Computed values

wurtzite GaN (space group P63mc), Mg on Ga's site next to a vacancy of Ga, charge -1, spin 3/2, about C1 symmetry, nucleus: Ga with 4 N at 1.93 to 1.95 Å, 5.15 Å from the atom with the most spin
functional: PBEsol on HSE06 geometries
remark: the sign means little, as η is near 1
⁶⁹Ga nuclear quadrupole coupling eQV_zz/h: -8.69 MHz